Relaxed structures from a DFT study of these cases:
- C on O's site with added H near the interface of amorphous SiO2 on amorphous InGaZnO4 (model 2)
- C on O's site near the interface of amorphous SiO2 on amorphous InGaZnO4 (model 2)

They can include metastable forms and reference structures, such as a clean host or a free molecule. Learned potentials proposed many of the starting structures, and made any amorphous part.

A periodic cell (CGa20HIn20O149Si35Zn20, net moment 1 μB), relaxed in r2SCAN:
246
Lattice="11 0 0 0 11 0 0 0 26.7144" pbc="T T T"
In 0.012 9.044 0.025
In 8.432 5.813 0.074
O 3.545 9.043 0.135
Zn 9.053 1.177 0.241
O 7.029 1.47 0.165
O 7.273 3.971 0.515
Zn 10.779 3.523 0.555
O 6.732 6.929 0.723
O 6.829 9.506 0.879
Zn 5.942 0.201 1.015
O 9.767 10.554 0.986
Ga 2.576 10.503 1.084
Zn 2.678 7.548 1.202
O 9.739 7.812 1.232
O 3.988 6.236 1.631
Zn 2.428 2.508 1.706
O 4.252 0.059 1.773
O 9.603 2.443 1.803
O 1.453 9.162 1.778
O 1.093 4.05 1.942
O 1.661 0.829 2.134
O 9.117 5.336 2.064
In 8.51 9.231 2.244
Zn 10.732 6.588 2.297
Zn 10.623 0.695 2.415
In 7.906 3.453 2.558
In 5.733 6.679 2.563
O 3.615 3.318 2.906
O 1.514 6.815 2.903
In 2.871 5.215 3.11
O 6.632 2.003 3.328
O 7.491 7.662 3.424
Ga 4.583 10.28 3.449
In 0.024 3.563 3.643
O 6.78 5.083 3.6
Ga 1.675 8.586 3.596
O 3.583 8.75 3.646
O 8.958 10.795 3.551
O 6.387 10.217 3.724
Ga 8.511 6 3.801
Zn 4.854 2.398 4.021
O 0.19 1.63 4.197
Zn 1.94 0.827 4.282
O 10.085 6.81 4.332
Ga 7.373 0.685 4.433
O 9.178 4.097 4.375
O 4.46 6.255 4.361
O 3.877 0.638 4.482
O 0.973 10.009 4.583
O 1.565 4.588 4.969
Zn 10.101 0.139 5.102
Zn 6.918 8.706 5.087
Ga 5.761 5.169 5.299
Ga 3.772 7.718 5.409
O 1.839 7.771 5.461
O 8.643 1.374 5.636
O 4.589 3.673 5.569
In 0.353 6.22 5.862
O 5.063 9.024 5.921
O 6.7 6.755 6.045
Ga 2.796 3.639 6.102
O 6.17 1.027 6.19
O 8.164 9.637 6.241
O 2.363 1.844 6.272
In 9.033 3.267 6.407
O 7.068 4.247 6.373
Ga 1.156 9.448 6.419
In 4.348 0.079 6.503
O 0.047 0.1 6.773
O 9.576 5.363 6.969
O 4.071 6.669 6.972
Zn 6.156 2.739 7.245
O 2.758 9.891 7.199
Zn 7.806 0.393 7.316
Ga 7.777 5.852 7.278
Ga 0.894 1.581 7.415
O 10.863 3.1 7.486
Zn 5.649 7.781 7.453
Ga 8.934 8.885 7.731
O 1.186 6.23 7.823
O 2.791 4.128 7.874
C 10.881 8.936 7.863
O 8.02 2.247 8.141
Ga 3.015 5.982 8.276
O 8.104 7.386 8.401
Zn 10.986 4.74 8.504
H 0.058 9.796 8.516
O 4.412 0.597 8.589
Zn 3.293 2.502 8.865
O 5.354 3.071 8.96
O 7.154 5.193 8.972
O 8.128 10.128 8.957
O 1.633 1.376 9.088
O 5.316 8.66 9.06
In 3.499 9.688 9.141
Ga 0.587 7.612 9.265
O 2.465 7.708 9.622
O 4.152 5.778 9.769
O 10.469 6.207 9.751
Ga 8.536 2.537 9.874
Ga 5.621 4.652 9.868
Ga 8.615 5.948 9.888
O 9.932 1.345 10.121
Zn 9.55 10.473 10.283
In 5.282 1.355 10.371
In 6.868 8.878 10.387
Ga 0.636 1.901 10.533
O 9.078 4.171 10.559
O 10.925 8.979 10.678
O 3.662 2.608 10.833
O 0.969 3.692 10.914
O 3.232 10.48 11.017
O 7.254 1.961 11.13
Ga 3.665 7.042 11.144
O 8 7.093 11.194
O 5.841 10.587 11.361
Ga 2.678 3.841 11.677
O 5.954 4.734 11.682
O 8.431 9.706 11.743
O 5.321 7.83 11.846
In 1.421 9.955 11.826
Zn 10.473 4.615 11.898
O 0.811 0.988 12.122
O 2.978 5.615 12.221
In 9.632 8.036 12.35
O 2.724 8.195 12.372
In 7.346 0.3 12.648
Zn 6.986 3.362 12.575
O 10.775 6.338 12.642
In 4.31 9.663 12.732
In 6.722 6.367 12.771
Zn 1.411 7.019 13.232
O 2.587 3.368 13.459
O 0.304 8.959 13.51
O 6.118 1.958 13.578
O 8.034 4.695 13.583
O 10.323 3.459 13.659
O 2.412 10.469 13.842
O 8.902 0.7 13.878
In 0.913 2.074 13.881
O 8.177 7.503 13.891
O 5.615 10.552 14.141
In 3.444 5.069 14.252
O 5.262 6.213 14.388
Si 9.146 4.076 14.615
Si 1.139 9.856 14.606
Si 5.559 1.053 14.804
O 0.128 0.072 15.034
O 2.146 6.512 15.106
Si 9.479 10.973 15.163
O 4.079 1.496 15.272
O 8.951 9.469 15.338
Si 8.154 8.082 15.399
O 8.31 3.01 15.505
O 4.025 8.222 15.628
O 1.578 2.471 15.743
Si 5.292 7.214 15.696
O 9.82 5.048 15.753
O 6.581 8.145 15.8
O 1.48 8.966 15.903
O 6.542 1.167 16.101
Si 3.102 2.422 16.147
Si 2.529 7.759 16.097
O 3.849 3.98 16.157
O 9.129 0.734 16.539
Si 7.954 1.835 16.542
O 8.835 7.247 16.585
O 5.106 6.192 16.941
Si 9.376 5.827 17.105
Si 4.637 4.729 17.431
O 3.135 1.975 17.684
O 2.592 7.457 17.669
O 5.895 3.865 17.881
O 8.215 5.042 17.911
O 7.948 2.392 18.057
O 10.547 6.135 18.179
O 0.726 0.777 18.403
Si 7.38 3.815 18.536
O 3.625 4.842 18.659
Si 1.986 1.774 18.792
Si 2.573 7.902 19.224
O 1.361 3.188 19.261
O 9.848 9.766 19.252
O 2.991 9.443 19.468
Si 10.839 0.04 19.558
Si 10.844 6.54 19.727
O 1.107 7.54 19.775
O 2.864 1.08 19.968
O 7.371 3.874 20.143
O 3.619 7.029 20.074
Si 3.787 5.436 20.167
O 9.918 1.129 20.352
O 9.668 7.417 20.438
O 0.127 5.154 20.536
Si 2.544 10.6 20.524
Si 9.273 8.981 20.599
O 0.947 10.489 20.619
Si 1.245 3.981 20.667
O 5.251 5.227 20.738
O 2.654 4.699 21.043
O 7.68 9.047 20.953
Si 6.495 4.449 21.379
Si 9.381 0.584 21.791
O 0.967 2.844 21.781
O 9.806 9.971 21.831
O 7.758 0.54 21.879
O 3.178 10.496 21.978
O 5.888 3.233 22.248
Si 7.224 10.015 22.207
O 7.339 5.483 22.254
O 5.634 9.877 22.298
O 10.025 1.502 22.95
Si 4.392 10.612 23.013
Si 0.45 2.25 23.18
O 8.826 7.418 23.346
O 4.881 1.1 23.392
O 9.635 5.002 23.375
Si 8.274 5.892 23.506
Si 5.327 2.626 23.614
O 7.828 9.738 23.695
O 1.386 1.206 24.015
O 3.978 3.375 24.173
O 0.468 3.473 24.221
O 0.97 5.999 24.246
Si 8.877 8.684 24.357
O 3.881 9.91 24.363
Si 10.794 4.902 24.471
O 6.486 2.814 24.745
O 3.246 7.338 24.794
O 10.313 9.202 24.807
O 7.58 5.645 24.914
Si 2.075 6.369 25.37
O 5.604 8.34 25.43
Si 4.018 8.657 25.36
Si 1.232 1.257 25.642
Si 3.487 3.523 25.705
O 8.178 8.196 25.766
O 2.761 4.951 25.902
O 10.256 4.928 26.021
O 10.815 1.826 26.19
O 2.415 2.345 26.227
O 1.553 10.795 26.245
Si 6.399 2.921 26.365
Si 6.759 8.274 26.527
O 1.312 7.151 26.562
O 4.789 3.185 26.656

A periodic cell (CGa20HIn20O149Si35Zn20, net moment 1 μB), relaxed in r2SCAN:
246
Lattice="11 0 0 0 11 0 0 0 26.7144" pbc="T T T"
In 10.989 9.029 0.047
O 6.992 1.454 0.139
In 8.416 5.786 0.094
O 3.54 9.03 0.131
Zn 9.026 1.154 0.219
O 7.251 3.955 0.535
Zn 10.735 3.504 0.608
O 6.721 6.908 0.734
O 6.801 9.482 0.884
Zn 5.903 0.171 0.958
O 9.738 10.54 0.988
Ga 2.555 10.506 1.067
Zn 2.676 7.529 1.192
O 9.719 7.801 1.272
Zn 2.369 2.54 1.708
O 3.966 6.2 1.655
O 4.228 0.064 1.753
O 9.538 2.397 1.772
O 1.444 9.164 1.76
O 1.029 4.058 2.003
O 1.628 0.838 2.111
O 9.091 5.318 2.094
Zn 10.704 6.564 2.338
In 8.485 9.231 2.262
Zn 10.58 0.724 2.418
In 7.901 3.426 2.581
In 5.715 6.65 2.569
O 1.498 6.818 2.875
O 3.528 3.302 2.976
In 2.839 5.228 3.163
O 6.617 1.995 3.367
O 7.463 7.634 3.445
Ga 4.57 10.265 3.418
O 6.759 5.059 3.626
Ga 1.683 8.575 3.568
O 3.592 8.722 3.607
O 8.964 10.786 3.571
O 6.372 10.198 3.704
In 0.069 3.642 3.797
Ga 8.49 5.978 3.83
Zn 4.832 2.389 4.028
Zn 1.942 0.841 4.2
O 0.192 1.661 4.209
Ga 7.362 0.651 4.442
O 9.149 4.072 4.409
O 4.444 6.233 4.388
O 10.069 6.741 4.401
O 3.864 0.618 4.46
O 1.002 10.024 4.533
Zn 10.127 0.174 5.12
O 1.543 4.666 5.071
Zn 6.821 8.669 5.063
Ga 5.742 5.132 5.31
O 1.845 7.749 5.437
Ga 3.742 7.686 5.414
O 4.57 3.655 5.596
O 8.626 1.338 5.655
O 5.001 9.006 5.926
Ga 2.768 3.648 6.124
In 0.229 6.411 6.112
O 6.631 6.707 6.116
O 6.141 0.998 6.199
O 8.041 9.609 6.204
O 2.397 1.828 6.287
Ga 1.16 9.461 6.344
In 9.019 3.241 6.414
O 7.046 4.208 6.4
In 4.289 0.091 6.493
O 0.043 0.017 6.831
O 3.966 6.688 7.028
O 9.53 5.344 7.145
O 2.704 9.901 7.24
Zn 7.797 0.375 7.305
Zn 6.126 2.692 7.257
Ga 7.688 5.768 7.346
Ga 0.912 1.515 7.398
O 10.881 3.037 7.4
Zn 5.566 7.775 7.477
C 10.784 8.522 7.453
Ga 8.861 8.795 7.604
O 2.769 4.137 7.895
O 8.021 2.249 8.131
O 1.047 6.141 8.182
H 0.03 9.254 8.252
Ga 2.975 5.961 8.358
O 8.004 7.375 8.428
O 4.416 0.617 8.582
Zn 10.928 4.544 8.632
Zn 3.317 2.517 8.866
O 8.268 10.111 8.864
O 5.359 3.06 8.981
O 1.648 1.432 9.09
O 7.185 5.131 9.088
O 5.355 8.718 9.07
In 3.518 9.731 9.165
Ga 0.687 7.735 9.396
O 2.566 7.744 9.608
Ga 8.576 2.672 9.814
O 4.154 5.758 9.817
Ga 8.642 6.125 9.844
Ga 5.614 4.618 9.936
Zn 9.737 10.543 10.094
O 9.939 1.476 10.171
O 9.481 4.348 10.158
O 0.4 9.496 10.213
O 10.277 6.984 10.252
In 6.971 8.913 10.328
In 5.263 1.335 10.412
Ga 0.664 1.993 10.52
O 3.689 2.651 10.849
O 1.038 3.804 10.856
O 7.323 2.134 11.103
O 3.457 10.597 11.058
Ga 3.702 7.082 11.156
O 7.862 7.091 11.216
O 6.048 10.618 11.337
O 8.664 9.708 11.597
Ga 2.732 3.91 11.676
O 5.877 4.734 11.765
In 1.561 10.136 11.8
Zn 10.58 4.683 11.907
O 5.312 7.867 11.874
O 0.896 1.121 12.113
O 2.974 5.687 12.248
In 9.637 7.94 12.277
O 2.725 8.276 12.32
In 7.581 0.382 12.485
Zn 6.914 3.383 12.663
In 6.675 6.397 12.802
In 4.402 9.661 12.752
O 10.788 6.31 12.85
Zn 1.454 7.087 13.213
O 0.309 9.041 13.366
O 6.174 1.848 13.507
O 2.602 3.419 13.451
O 8.064 4.731 13.532
O 10.336 3.483 13.617
O 2.431 10.512 13.832
O 8.979 0.747 13.855
In 0.942 2.121 13.902
O 8.162 7.556 13.867
O 5.611 10.486 14.201
In 3.449 5.097 14.276
O 5.266 6.234 14.431
Si 1.135 9.868 14.531
Si 9.165 4.11 14.58
Si 5.605 1.002 14.776
O 0.156 0.085 15.019
O 2.163 6.529 15.105
Si 9.513 0.002 15.152
O 4.145 1.538 15.242
O 8.946 9.515 15.331
O 8.297 3.042 15.445
Si 8.166 8.117 15.382
O 4.029 8.253 15.649
O 9.836 5.045 15.747
Si 5.297 7.247 15.733
O 1.629 2.488 15.75
O 6.602 8.153 15.83
O 1.449 8.95 15.816
O 6.588 1.168 16.069
Si 3.158 2.425 16.143
Si 2.524 7.785 16.087
O 3.877 3.996 16.164
O 9.177 0.798 16.509
Si 7.979 1.874 16.508
O 8.884 7.272 16.539
O 5.095 6.228 16.977
Si 9.396 5.852 17.087
Si 4.645 4.751 17.442
O 3.174 1.96 17.677
O 2.556 7.506 17.662
O 5.91 3.894 17.88
O 8.221 5.09 17.9
O 7.977 2.442 18.018
O 10.563 6.155 18.167
O 0.753 0.781 18.404
Si 7.398 3.852 18.526
O 3.623 4.84 18.662
Si 2.019 1.775 18.786
Si 2.571 7.918 19.227
O 9.875 9.769 19.25
O 1.392 3.189 19.254
O 2.991 9.454 19.481
Si 10.856 0.052 19.559
Si 10.85 6.542 19.723
O 1.118 7.535 19.796
O 2.891 1.087 19.97
O 3.635 7.039 20.05
O 7.382 3.894 20.135
Si 3.788 5.446 20.166
O 9.919 1.133 20.342
O 9.673 7.419 20.43
O 0.122 5.144 20.516
Si 2.556 10.615 20.538
Si 9.285 8.986 20.593
O 0.958 10.518 20.634
Si 1.252 3.984 20.66
O 5.252 5.231 20.734
O 7.692 9.052 20.946
O 2.649 4.723 21.043
Si 6.495 4.451 21.376
Si 9.387 0.588 21.785
O 0.975 2.849 21.775
O 9.815 9.975 21.826
O 7.765 0.54 21.88
O 3.188 10.507 21.991
O 5.883 3.232 22.239
Si 7.234 10.013 22.204
O 7.329 5.481 22.266
O 5.643 9.879 22.292
O 10.03 1.51 22.94
Si 4.408 10.615 23.019
Si 0.455 2.255 23.176
O 4.9 1.1 23.401
O 9.611 4.979 23.399
O 8.822 7.404 23.359
Si 8.259 5.882 23.523
Si 5.324 2.634 23.612
O 7.833 9.729 23.693
O 1.385 1.211 24.013
O 3.965 3.368 24.168
O 0.47 3.474 24.221
O 0.937 6 24.252
Si 8.871 8.672 24.368
O 3.903 9.91 24.37
Si 10.775 4.889 24.49
O 6.477 2.842 24.745
O 3.22 7.344 24.775
O 10.307 9.188 24.821
O 7.563 5.645 24.931
Si 2.054 6.373 25.362
O 5.593 8.301 25.431
Si 4.012 8.645 25.356
Si 1.216 1.262 25.641
Si 3.47 3.526 25.699
O 8.168 8.19 25.777
O 2.752 4.959 25.89
O 10.242 4.906 26.043
O 10.798 1.823 26.189
O 2.392 2.36 26.232
O 1.547 10.797 26.231
Si 6.379 2.919 26.367
Si 6.746 8.248 26.532
O 1.3 7.15 26.56
O 4.769 3.188 26.655

A periodic cell (CGa20HIn20O149Si35Zn20, net moment 1 μB), relaxed in r2SCAN:
246
Lattice="11 0 0 0 11 0 0 0 26.7144" pbc="T T T"
In 10.991 9.011 0.041
O 6.995 1.446 0.133
In 8.431 5.785 0.098
O 3.522 9.027 0.143
Zn 9.027 1.135 0.209
O 7.254 3.947 0.535
Zn 10.736 3.49 0.606
O 6.731 6.903 0.73
O 6.792 9.475 0.888
Zn 5.906 0.171 0.966
O 9.738 10.517 0.972
Ga 2.55 10.498 1.09
Zn 2.673 7.531 1.217
O 9.719 7.764 1.252
O 3.974 6.199 1.647
Zn 2.379 2.519 1.706
O 4.232 0.053 1.766
O 9.55 2.372 1.772
O 1.42 9.175 1.801
O 1.031 4.033 2.006
O 1.633 0.827 2.145
O 9.104 5.286 2.087
In 8.482 9.196 2.242
Zn 10.72 6.536 2.325
Zn 10.586 0.699 2.404
In 7.907 3.4 2.57
In 5.73 6.62 2.56
O 3.562 3.297 2.936
O 1.511 6.818 2.864
In 2.841 5.212 3.145
O 6.635 1.961 3.363
O 7.479 7.606 3.441
Ga 4.58 10.251 3.429
O 8.96 10.757 3.536
O 6.773 5.032 3.617
Ga 1.66 8.573 3.602
O 3.568 8.731 3.626
O 6.38 10.169 3.72
In 0.069 3.587 3.792
Ga 8.505 5.947 3.819
Zn 4.841 2.363 3.999
O 0.177 1.608 4.231
Zn 1.947 0.823 4.25
Ga 7.384 0.621 4.441
O 9.152 4.03 4.404
O 4.462 6.214 4.373
O 10.096 6.688 4.374
O 3.877 0.601 4.477
O 0.95 10.002 4.657
O 1.558 4.635 5.028
Zn 10.135 0.077 5.082
Zn 6.862 8.641 5.079
Ga 5.758 5.109 5.298
O 1.873 7.697 5.416
Ga 3.771 7.661 5.399
O 4.59 3.63 5.551
O 8.667 1.274 5.665
O 5.024 8.986 5.923
Ga 2.805 3.658 6.088
In 0.225 6.325 6.1
O 6.63 6.688 6.113
O 6.169 0.976 6.208
O 2.366 1.841 6.217
O 8.123 9.575 6.184
In 9.003 3.213 6.409
O 7.035 4.184 6.406
Ga 1.192 9.278 6.413
In 4.332 0.043 6.5
O 0.031 0.126 6.961
O 3.966 6.682 7.024
O 9.489 5.321 7.136
O 2.696 9.927 7.232
Zn 7.78 0.332 7.303
Zn 6.135 2.671 7.282
Ga 0.991 1.675 7.426
O 10.871 3.093 7.392
Ga 7.673 5.756 7.359
Zn 5.563 7.75 7.487
C 10.857 8.41 7.501
Ga 8.952 8.743 7.592
H 10.482 10.871 7.714
O 2.854 4.109 7.857
O 8.027 2.231 8.131
O 1.054 6.036 8.093
Ga 2.936 5.96 8.342
O 8.008 7.385 8.426
O 4.409 0.625 8.575
Zn 10.882 4.584 8.662
O 8.356 10.112 8.822
Zn 3.365 2.542 8.887
O 5.394 3.055 9.011
O 5.37 8.766 9.034
O 1.674 1.482 9.107
O 7.177 5.153 9.101
In 3.497 9.723 9.169
Ga 0.575 7.915 9.266
O 2.509 7.761 9.577
Ga 8.565 2.679 9.819
O 4.127 5.763 9.802
Ga 8.664 6.152 9.844
Ga 5.602 4.639 9.943
O 9.958 1.502 10.129
O 9.469 4.355 10.165
O 0.373 9.586 10.249
Zn 9.713 10.576 10.173
O 10.318 6.976 10.269
In 6.975 8.91 10.311
In 5.254 1.33 10.427
Ga 0.668 2.019 10.539
O 3.703 2.674 10.866
O 1.039 3.824 10.87
O 7.332 2.125 11.116
Ga 3.651 7.098 11.124
O 3.458 10.618 11.054
O 7.862 7.105 11.211
O 6.046 10.612 11.322
O 8.632 9.71 11.608
Ga 2.733 3.929 11.688
O 5.869 4.748 11.769
O 5.29 7.869 11.837
In 1.561 10.161 11.815
Zn 10.59 4.724 11.904
O 0.894 1.149 12.129
O 2.965 5.707 12.25
In 9.651 7.942 12.262
O 2.714 8.295 12.312
In 7.539 0.368 12.523
Zn 6.921 3.397 12.654
In 4.4 9.655 12.739
In 6.665 6.418 12.793
O 10.775 6.317 12.899
Zn 1.446 7.106 13.213
O 0.307 9.052 13.382
O 6.158 1.876 13.509
O 2.605 3.44 13.464
O 8.053 4.749 13.539
O 10.324 3.494 13.614
O 2.436 10.518 13.838
O 8.971 0.74 13.856
In 0.935 2.152 13.915
O 8.153 7.579 13.857
O 5.626 10.508 14.17
In 3.451 5.124 14.276
O 5.262 6.266 14.427
Si 1.136 9.882 14.54
Si 9.157 4.121 14.579
Si 5.596 1.019 14.773
O 0.158 0.104 15.021
O 2.168 6.554 15.111
Si 9.516 0.006 15.155
O 4.134 1.538 15.245
O 8.966 9.514 15.346
O 8.289 3.049 15.441
Si 8.167 8.124 15.377
Si 5.299 7.271 15.735
O 4.032 8.278 15.662
O 1.627 2.508 15.763
O 9.836 5.042 15.754
O 6.603 8.18 15.828
O 1.452 8.974 15.832
O 6.581 1.174 16.065
Si 3.158 2.441 16.146
Si 2.527 7.806 16.096
O 3.885 4.008 16.162
O 9.172 0.805 16.509
Si 7.974 1.881 16.504
O 8.866 7.263 16.535
O 5.102 6.242 16.973
Si 9.396 5.854 17.089
Si 4.65 4.766 17.441
O 3.179 1.972 17.68
O 2.562 7.518 17.67
O 5.912 3.91 17.885
O 8.234 5.089 17.919
O 7.969 2.443 18.016
O 10.567 6.17 18.163
O 0.758 0.785 18.405
Si 7.4 3.854 18.531
O 3.624 4.856 18.659
Si 2.024 1.781 18.786
Si 2.574 7.925 19.235
O 9.88 9.774 19.248
O 1.393 3.193 19.256
O 2.994 9.461 19.492
Si 10.859 0.058 19.558
Si 10.852 6.549 19.72
O 1.119 7.543 19.802
O 2.895 1.095 19.972
O 7.38 3.885 20.141
O 3.636 7.046 20.06
Si 3.791 5.452 20.166
O 9.918 1.138 20.341
O 9.673 7.424 20.429
O 0.124 5.15 20.514
Si 2.558 10.625 20.543
Si 9.286 8.991 20.589
O 0.96 10.53 20.64
Si 1.254 3.989 20.66
O 5.255 5.234 20.733
O 7.691 9.058 20.941
O 2.652 4.726 21.043
Si 6.491 4.445 21.377
Si 9.387 0.591 21.782
O 0.978 2.853 21.778
O 9.814 9.978 21.824
O 7.764 0.544 21.879
O 3.188 10.52 21.998
O 5.869 3.228 22.236
Si 7.234 10.017 22.201
O 7.326 5.466 22.276
O 5.642 9.879 22.298
O 10.034 1.509 22.939
Si 4.407 10.613 23.028
Si 0.46 2.252 23.175
O 4.905 1.095 23.42
O 9.616 4.976 23.402
O 8.816 7.4 23.356
Si 8.262 5.876 23.527
Si 5.321 2.632 23.615
O 7.837 9.731 23.688
O 1.387 1.203 24.015
O 3.961 3.365 24.173
O 0.477 3.468 24.224
O 0.939 5.997 24.263
Si 8.87 8.671 24.362
O 3.895 9.906 24.376
Si 10.78 4.882 24.493
O 6.479 2.848 24.743
O 3.216 7.34 24.787
O 10.311 9.175 24.815
O 7.572 5.643 24.939
Si 2.054 6.367 25.376
O 5.58 8.299 25.441
Si 4 8.644 25.367
Si 1.217 1.252 25.643
Si 3.47 3.519 25.705
O 8.162 8.201 25.772
O 2.749 4.952 25.901
O 10.249 4.894 26.047
O 10.797 1.812 26.186
O 2.393 2.349 26.237
O 1.545 10.792 26.248
Si 6.382 2.914 26.364
Si 6.742 8.245 26.53
O 1.301 7.147 26.575
O 4.772 3.177 26.655

A periodic cell (CGa20HIn20O149Si35Zn20, charge +1), relaxed in r2SCAN:
246
Lattice="11 0 0 0 11 0 0 0 26.7144" pbc="T T T"
In 8.449 5.79 0.044
In 0.061 9.036 0.012
O 3.623 9.03 0.118
Zn 9.107 1.158 0.248
O 7.076 1.451 0.168
Zn 10.818 3.515 0.528
O 7.315 3.945 0.499
O 6.766 6.914 0.737
O 6.879 9.482 0.893
Zn 5.973 0.164 0.953
O 9.821 10.543 1.007
Zn 2.76 7.511 1.141
Ga 2.653 10.489 1.052
O 9.814 7.818 1.247
Zn 2.478 2.531 1.628
O 4.041 6.217 1.657
O 1.551 9.127 1.725
O 4.325 0.009 1.795
O 9.669 2.435 1.828
O 1.135 4.054 1.92
O 9.146 5.332 2.037
O 1.726 0.837 2.083
Zn 10.796 6.551 2.258
In 8.569 9.21 2.257
Zn 10.68 0.653 2.439
In 7.946 3.455 2.536
In 5.782 6.705 2.59
O 3.612 3.255 2.946
O 1.564 6.78 2.939
In 2.928 5.18 3.116
O 6.697 2.009 3.355
O 7.542 7.672 3.465
Ga 1.773 8.56 3.51
Ga 4.689 10.259 3.476
In 0.051 3.495 3.591
O 6.821 5.087 3.606
O 9.031 10.761 3.585
O 3.673 8.727 3.685
Ga 8.552 5.997 3.768
O 6.482 10.189 3.814
Zn 4.918 2.398 4.037
Zn 2.062 0.886 4.126
O 0.266 1.592 4.231
O 9.228 4.083 4.347
O 10.118 6.821 4.288
Ga 7.448 0.692 4.434
O 4.511 6.248 4.382
O 1.115 10.06 4.394
O 3.958 0.62 4.494
O 1.621 4.541 4.952
Zn 10.143 0.09 5.156
Zn 7.099 8.723 5.218
Ga 5.814 5.177 5.317
Ga 3.854 7.73 5.423
O 1.835 7.841 5.488
O 4.631 3.666 5.595
O 8.707 1.326 5.673
In 0.394 6.162 5.747
O 5.152 9.031 5.97
Ga 2.83 3.595 6.114
O 6.772 6.784 6.095
O 6.235 1.032 6.219
Ga 1.405 9.596 6.164
O 2.457 1.781 6.324
In 9.056 3.249 6.369
O 7.119 4.266 6.369
O 8.408 9.589 6.445
In 4.419 0.091 6.53
O 0.184 10.848 6.789
O 9.66 5.307 6.918
O 4.113 6.655 6.963
Zn 6.192 2.767 7.249
O 2.842 9.825 7.209
Ga 7.888 5.873 7.28
Zn 7.811 0.391 7.366
Ga 0.934 1.456 7.378
O 10.914 2.98 7.376
Zn 5.694 7.76 7.484
O 1.231 6.215 7.694
O 2.762 4.114 7.886
O 8.041 2.285 8.144
Ga 9.052 9.009 8.098
Ga 3.09 5.955 8.282
Zn 0.081 4.606 8.392
O 8.338 7.34 8.439
O 4.426 0.548 8.613
H 0.44 9.894 8.703
Zn 3.283 2.472 8.864
O 5.368 3.054 8.961
O 7.199 5.217 8.953
O 1.612 1.338 9.084
Ga 0.67 7.345 9.108
O 5.311 8.565 9.112
C 10.83 9.086 9.095
O 7.941 10.207 9.108
In 3.525 9.631 9.165
O 2.52 7.564 9.591
O 10.571 5.973 9.722
O 4.206 5.721 9.778
Ga 8.478 2.632 9.89
Ga 5.687 4.636 9.862
Ga 8.671 5.963 9.906
O 9.902 1.479 10.107
In 5.282 1.348 10.38
Ga 0.631 1.919 10.522
In 6.775 8.876 10.516
Zn 9.238 10.769 10.505
O 10.681 9.341 10.569
O 8.939 4.213 10.713
O 3.632 2.564 10.821
O 0.979 3.698 10.909
O 3.172 10.461 10.989
O 7.241 1.917 11.141
Ga 3.675 7.004 11.139
O 7.995 7.104 11.208
O 5.74 10.588 11.436
Ga 2.69 3.827 11.671
O 5.951 4.7 11.685
In 1.358 10.01 11.776
Zn 10.485 4.644 11.871
O 5.289 7.814 11.9
O 8.306 9.714 11.88
O 0.761 1.022 12.123
O 2.964 5.608 12.222
O 2.663 8.2 12.307
In 9.527 8.069 12.449
Zn 7.017 3.345 12.576
O 10.749 6.418 12.554
In 7.214 0.301 12.775
In 6.704 6.318 12.79
In 4.217 9.666 12.783
Zn 1.412 6.986 13.174
O 0.232 9.049 13.395
O 2.585 3.356 13.451
O 6.048 2.002 13.608
O 7.991 4.688 13.624
O 10.323 3.529 13.658
O 2.368 10.473 13.818
O 8.859 0.743 13.882
In 0.878 2.116 13.883
O 8.122 7.453 13.945
O 5.543 10.593 14.191
In 3.431 5.051 14.262
O 5.236 6.206 14.4
Si 9.139 4.107 14.633
Si 1.073 9.871 14.556
Si 5.49 1.105 14.846
O 0.083 0.087 15.024
O 2.101 6.492 15.062
Si 9.433 10.988 15.157
O 4.003 1.519 15.293
O 8.906 9.471 15.263
Si 8.096 8.095 15.43
O 8.364 3.009 15.535
O 3.958 8.226 15.57
O 9.792 5.124 15.74
Si 5.237 7.231 15.691
O 1.521 2.521 15.751
O 6.518 8.177 15.808
O 1.383 8.921 15.812
O 6.496 1.236 16.119
Si 2.465 7.749 16.051
Si 3.04 2.455 16.172
O 3.805 4.001 16.174
O 9.061 0.695 16.552
Si 7.935 1.849 16.562
O 8.786 7.3 16.633
O 5.034 6.23 16.947
Si 9.36 5.873 17.115
Si 4.616 4.749 17.436
O 2.53 7.484 17.627
O 3.094 1.992 17.698
O 5.903 3.902 17.825
O 8.22 5.061 17.915
O 7.938 2.409 18.072
O 10.544 6.174 18.172
O 0.703 0.8 18.424
Si 7.369 3.841 18.525
O 3.638 4.822 18.69
Si 1.963 1.792 18.821
Si 2.557 7.918 19.191
O 1.35 3.211 19.279
O 9.839 9.782 19.265
O 2.964 9.463 19.431
Si 10.826 0.054 19.579
Si 10.837 6.556 19.729
O 1.113 7.538 19.783
O 2.849 1.092 19.986
O 3.633 7.054 20.012
O 7.331 3.911 20.125
Si 3.778 5.465 20.181
O 9.908 1.138 20.383
O 9.667 7.429 20.444
O 0.093 5.164 20.535
Si 2.536 10.6 20.517
Si 9.274 8.991 20.61
O 0.94 10.496 20.631
Si 1.228 4.012 20.679
O 5.222 5.263 20.804
O 7.684 9.051 20.968
O 2.621 4.761 21.053
Si 6.489 4.475 21.383
Si 9.385 0.586 21.823
O 0.964 2.872 21.794
O 7.763 0.538 21.931
O 9.807 9.971 21.851
O 3.189 10.466 21.962
O 5.924 3.235 22.244
O 7.368 5.495 22.241
Si 7.237 10.005 22.23
O 5.648 9.861 22.306
O 10.043 1.499 22.979
Si 4.401 10.602 22.994
Si 0.467 2.252 23.187
O 4.88 1.096 23.365
O 9.662 4.984 23.375
O 8.877 7.402 23.358
Si 8.303 5.881 23.495
Si 5.357 2.61 23.595
O 7.835 9.707 23.719
O 1.418 1.204 24.004
O 4.019 3.376 24.16
O 0.495 3.461 24.248
O 1.008 5.987 24.231
Si 8.909 8.67 24.363
O 3.91 9.903 24.356
Si 10.825 4.897 24.465
O 6.514 2.77 24.736
O 3.299 7.321 24.783
O 10.338 9.214 24.812
O 7.592 5.623 24.895
Si 2.12 6.354 25.347
Si 4.078 8.643 25.334
O 5.664 8.331 25.419
Si 1.273 1.242 25.629
Si 3.532 3.517 25.687
O 8.231 8.158 25.783
O 2.806 4.943 25.897
O 10.29 4.934 26.019
O 10.861 1.804 26.201
O 2.458 2.338 26.214
O 1.61 10.781 26.229
Si 6.437 2.894 26.351
O 1.362 7.132 26.548
Si 6.805 8.253 26.531
O 4.827 3.167 26.651
